Computed values

[DFT (r2SCAN)] chalcopyrite MgSiN₂ (space group I-42d, No. 122): mean phonon frequency (Mg) = 333 cm-1, mean phonon frequency (Si) = 530 cm-1, mean phonon frequency (N) = 628 cm-1